{"formula": "PdSeS(100)", "sg": "Pca2₁", "case": "8.5 Å thick film", "xc": "PBEsol", "average nearest-neighbor distance [Å]": 2.274, "film thickness t from the outermost nuclear positions [Å]": 6.816, "minimum distance between any two atoms [Å]": 2.216}
{"formula": "YLuO3", "sg": "P3m1", "case": "(11-20) surface, 7.2 Å film", "xc": "revPBE", "CBM depth below vacuum [eV]": 0.9}